First-principles data

V4Mo3Ru2 in P-3m1, P = 8 GPa; DFT-r2SCAN; volume 13.6 Å³/atom
CuGaCl4 in P-1; r2SCAN+D3(BJ); effective mass of electrons 0.49 m₀
LiRhSi2 in P21/m; DFT-HSE06; DOS within ~0.2 eV of EF 0.192 states/eV per atom
Mg2Pb5S5Se2 in Cm; DFT-r2SCAN; ΔEf -0.90 eV/atom
WCo5 in Cmmm; vdW-DF-cx (remark: doubtful: it includes the strain energy of another functional's geometry); ΔEf 0.01 eV/atom
Cs4Li3AgTi2Te8 in C2, -2% biaxial strain in the (001) plane; DFT-HSE06; calculated band gap 2.03 eV
CuTi in Pm-3m, same cell size and shape as CuZr; DFT (LDA) (remark: without LO-TO splitting); ω_max(Γ) 126 cm^-1
Sc2Ga3 in Immm; DFT-PBEsol; DOS within ~0.2 eV of EF 0.751 states/eV per atom
Mo2IrCo2Pt3 in Pmm2; optB86b-vdW; net magnetic moment μ 0.45 Bohr magnetons per atom
NaS8 in Cm, at 1.5 GPa; DFT-r2SCAN; unit cell dimension a 9.254 Å; b-axis length 8.733 Å; unit cell dimension c 6.698 Å; calculated density 2.236 g/cm³; average nearest-neighbour interatomic distance 1.993 Å; mean bond length between the Na site and its 7 nearest neighbours 2.863 Å
V2In in Cmcm; DFT-PBEsol (remark: doubtful: the cells may differ in a second way, such as a distortion that only some of them made, so their differences needn't come from the stated change); reflectance (589 nm) 57.67 %; refractive index at 589 nm 3.821; refractive index at 193 nm 1.465; k at 193 nm 2.428
TiAl7 in Fm-3m; r2SCAN+D3(BJ)-ATM; volume 15.7 Å³/atom
Cd2MgS3 in I4/mmm; SevenNet-l3i5 (machine-learned potential); volume 20.0 Å³/atom
La2YScO6 in P-6m2; DFT-HSE06; volume 19.5 Å³/atom
Ga5N2P2Sb in R3m; DFT-PBEsol; calculated band gap 0.00 eV
SrIr2Si2 in I4/mmm, [100] axis strained uniaxially by -3%; DFT-r2SCAN; calculated band gap 0.00 eV